Computed values

Ta3NbPd8 in Immm by DFT-LDA (remark: doubtful: it includes the strain energy of another functional's geometry) → excess enthalpy over a mechanical mixture of I4/mmm TaPd2 and I4/mmm NbPd2 0.309 meV per atom